First-principles data

RbLiTb2S4 (Cmcm) / r2SCAN shifted to the HSE06 gap (remark: 4f levels left out) / lowest photon energy with direct absorption coefficient α_dir ≥ 1 μm⁻¹: 3.22 eV / calculated absorption edge offset above E_g: 0.42 eV / lowest photon energy with direct absorption coefficient α_dir ≥ 10 μm⁻¹: 3.77 eV / coefficient of direct absorption for 589 nm light: 0.00 per μm / photovoltaic efficiency limit of a 0.5 μm film from direct optical transitions: 2.6 %
Br₁₂Ca₇Se (R3̄) / r2SCAN+rVV10 shifted to the HSE06 gap / lowest photon energy with direct absorption coefficient α_dir ≥ 1 μm⁻¹: 5.47 eV / calculated absorption edge offset above E_g: 0.10 eV / lowest photon energy with direct absorption coefficient α_dir ≥ 10 μm⁻¹: 5.67 eV / coefficient of direct absorption for 589 nm light: 0.00 per μm / photovoltaic efficiency limit of a 0.5 μm film from direct optical transitions: 0.0 %
AgBr₄CsMn (P2₁/m) / r2SCAN+U+rVV10 shifted to the HSE06 gap / lowest photon energy with direct absorption coefficient α_dir ≥ 1 μm⁻¹: 4.29 eV / calculated absorption edge offset above E_g: 0.46 eV / lowest photon energy with direct absorption coefficient α_dir ≥ 10 μm⁻¹: 5.02 eV / coefficient of direct absorption for 589 nm light: 0.00 per μm / photovoltaic efficiency limit of a 0.5 μm film from direct optical transitions: 0.0 %
Cl₈InKMn₂ (C2/m) / r2SCAN+U+rVV10 shifted to the HSE06 gap / lowest photon energy with direct absorption coefficient α_dir ≥ 1 μm⁻¹: 4.15 eV / calculated absorption edge offset above E_g: 0.35 eV / lowest photon energy with direct absorption coefficient α_dir ≥ 10 μm⁻¹: 4.79 eV / coefficient of direct absorption for 589 nm light: 0.00 per μm / photovoltaic efficiency limit of a 0.5 μm film from direct optical transitions: 0.0 %